First-principles data

Crystal	Symmetry	Theory	Remark	Energy of formation [eV per atom]
HgIn4As4Se	R3m	r²SCAN+D3(BJ)-ATM	doubtful: it includes the strain energy of another functional's geometry	-0.36
Cd5MgS4Te2	P3m1	PET-OMat-S (machine-learned potential)	-	-0.67
NiAsS	Pmn21	r²SCAN	-	-0.39
GaAl5N3As3	P3m1	r²SCAN+SOC	-	-0.58